DFT results

Crystal, Space group, Case, Method, Remark, Area-normalized axial ballistic conductance of the wire at 300 K [×10¹⁵ S/m²]
Al3Sc, Pm-3m, "free-standing 0.55 nm diameter [110] nanowire, 8 atoms per repeat, as Al6Sc2, in a competing spin state with moments of up to 0.06 μB that sum to 0.12 μB", r²SCAN, not checked against measurements; another spin state competes, 1.10